Simulation summary

| Compound | Space group | Case | Functional | Remark | Ionization energy [eV] | measured |
|---|---|---|---|---|---|---|
| BiSbSTe2 | R3m | sheet, 1 layer | PBE0@PBE | doubtful | 5.62 | - |
| HfZrO4 | P21/m, monoclinic | (010)-oriented surface, 5.4 Å film | LDA | - | 5.70 | - |
| SnSe2 | - | 2D sheet | HSE03 | - | 6.48 | - |
| Ge3Si | P63mc | (10-10) surface, 13.7 Å film, hydrogen-capped | rev-vdW-DF2 | - | 4.04 | - |
| HfGeO4 | Cmmm, orthorhombic | (100)-oriented surface, 9.7 Å film | PBE0@PBE | - | 9.31 | - |
| PAsO4 | Pnma | sheet, 3 layers | LDA | - | 8.96 | - |
| orthorhombic tridymite (SiO2) | C2221, orthorhombic | (110)-oriented surface, 4.4 Å film | HSE06@PBE | - | 9.72 | SiO2 (amorphous): ionisation energy = 9.4 eV |
| zinc-blende GaN | F-43m, cubic | (110)-oriented surface, 9.6 Å film | vdW-DF | - | 5.82 | GaN (P63mc): ionisation energy = 7.5 eV (p-type; sum of electron affinity and band gap) |